Simulation summary

compound  space group  method  absorption of a small sphere in water (400 to 700 nm) [μm²/μm³]  absorption of a small sphere in water (700 to 1350 nm) [μm²/μm³]
La4AsSeS2  P2/m  r²SCAN+rVV10  16  29
tetragonal Zr₄Pt  I4/m  r2SCAN  15  4.0
monoclinic Mg₂CuGe₂  C2/m  r2SCAN  8.4  6.6
AgIn5Te8  F-43m  r²SCAN+rVV10  6.2  2.1
La3Al2Ge4  C2/m  r2SCAN  13  5.2
Hf3P2  Pnma  r2SCAN  15  5.1
tetragonal Ba₂GaAl₇  P-4m2  r2SCAN  9.8  4.6
hexagonal Pd₂V₃TeS₆  P-62m  r2SCAN  15  6.0
Ba2RuIrGa6  Fm-3m  r2SCAN  10  4.7
tetragonal Zr₄PtAl  I422  r2SCAN  17  4.1
hexagonal BaAg₆Se₄  P-6m2  r2SCAN  7.9  3.6
rhombohedral LaScTe₂  R-3m  r²SCAN+rVV10  17  22